Computed values

[r²SCAN] zirconium indium antimonide Zr10In3Sb3 in #189: Zr 4d contribution to N(EF) in states per eV per Zr atom = 0.67, In 5s contribution to N(EF) in states per eV per In atom = 0.005, In 5p contribution to N(EF) in states per eV per In atom = 0.094, Sb 5s contribution to N(EF) in states per eV per Sb atom = 0.005, Sb 5p contribution to N(EF) in states per eV per Sb atom = 0.062
[r²SCAN] hafnium iron nitride Hf6Fe2N in #14: n(Hf 5d) per atom summed over filled states = 3.0, centre of gravity of the occupied Hf 5d states with respect to the Fermi energy = -2.04 eV, n(Fe 3d) per atom summed over filled states = 6.9, centre of gravity of the occupied Fe 3d states with respect to the Fermi energy = -1.88 eV, n(N 2p) per atom summed over filled states = 4.1, centre of gravity of the occupied N 2p states with respect to the Fermi energy = -5.17 eV
[r²SCAN] NbCr4Al in F-43m: ratio of absorption cross-section to particle volume for a small sphere suspended in water at wavelengths of 400 to 700 nm = 9.7 μm²/μm³, ratio of absorption cross-section to particle volume for a small sphere suspended in water at wavelengths of 700 to 1350 nm = 2.3 μm²/μm³
[r²SCAN] niobium nickel carbide Nb4Ni2C in #227: second-order elastic constant C11 = 352 GPa, second-order elastic constant C12 = 154 GPa, second-order elastic constant C44 = 96.2 GPa
[r²SCAN+rVV10] calcium gallium selenide CaGa2Se4 in #66: calculated bandgap energy = 2.09 eV
[r²SCAN] Cu6GeMoS8 in F-43m: electron density-of-states effective mass = 2.7 m₀, 300 K effective density of conduction-band states NC = 1.1e+20 cm⁻³, ΔE to next CB = 0.49 eV, hole mass = 1.9 m₀, hole density-of-states effective mass = 4.2 m₀, valence-band effective DOS at room temperature = 2.1e+20 cm⁻³
[r²SCAN+rVV10] BaAgScTe2Se in #63: calculated min. direct gap = 1.05 eV, calculated band gap with SOC = 0.63 eV
[r²SCAN] ZnGeO3 in Pmma: electric field gradient Vzz at Zn = 14.9 ×10²¹ V/m², EFG asymmetry parameter η at the Zn site = 0.05, magnitude of CQ(Zn) = 43.9 MHz, maximum zinc nuclear quadrupole resonance (NQR) frequency = 13.2 MHz, electric field gradient Vzz at Ge = -6.20 ×10²¹ V/m², EFG asymmetry parameter η at the Ge site = 0.34